{"compound": "NbS₂", "system": "two-dimensional crystal, two layers, turned 180°, S over Nb", "method": "PBE", "DOS within ~0.2 eV of EF [states/eV per atom]": 0.582}
{"compound": "PtTe", "system": "two-dimensional crystal, two layers, parallel, Te over Pt", "method": "rev-vdW-DF2", "DOS within ~0.2 eV of EF [states/eV per atom]": 0.569, "interlayer binding energy Eb of the two sheets [J/m2]": 0.463}
{"compound": "B₂S₂Te", "system": "two-dimensional crystal", "method": "PBE", "DOS within ~0.2 eV of EF [states/eV per atom]": 0.328}
{"compound": "NbNI", "system": "sheet, two layers, turned 180°, I over N", "method": "rev-vdW-DF2", "DOS within ~0.2 eV of EF [states/eV per atom]": 0.549}
{"compound": "Ce₂TeI₂", "system": "two-dimensional crystal", "method": "PBE+D3(BJ)", "DOS within ~0.2 eV of EF [states/eV per atom]": 2.595, "spin polarization around the Fermi energy [%]": 81.08, "largest local spin magnetic moment μ_spin [μB]": 1.036}
{"compound": "TaS₂", "system": "two-dimensional crystal, two layers, turned 180°, S over a hollow", "method": "rSCAN", "DOS within ~0.2 eV of EF [states/eV per atom]": 0.721}
{"compound": "GeGaSbTe₄", "system": "two-dimensional crystal, two layers, parallel, Te over Sb", "method": "rVV10", "remark": "doubtful", "DOS within ~0.2 eV of EF [states/eV per atom]": 0.690, "interlayer binding energy Eb of the two sheets [J/m2]": 0.482}
{"compound": "Pt₃Se₄Te₂", "system": "two-dimensional crystal, two layers, turned 180°, Se over Te", "method": "LDA", "remark": "doubtful", "DOS within ~0.2 eV of EF [states/eV per atom]": 0.274}
{"compound": "VS₂", "system": "two-dimensional crystal, two layers, parallel, S over S", "method": "PBEsol", "DOS within ~0.2 eV of EF [states/eV per atom]": 0.701, "spin polarization around the Fermi energy [%]": -14.05, "largest local spin magnetic moment μ_spin [μB]": 0.490}
{"compound": "TiSe₂", "system": "two-dimensional crystal, two layers, parallel, Se over a deeper Se", "method": "PBE+D3(BJ)", "DOS within ~0.2 eV of EF [states/eV per atom]": 0.283, "interlayer binding energy Eb of the two sheets [J/m2]": 0.537}
{"compound": "GaSb", "system": "sheet", "method": "LDA", "DOS within ~0.2 eV of EF [states/eV per atom]": 0.401}
{"compound": "CdSiSeTe₂", "system": "two-dimensional crystal, two layers, turned 180°, Te over Si", "method": "LDA", "remark": "doubtful", "DOS within ~0.2 eV of EF [states/eV per atom]": 0.386}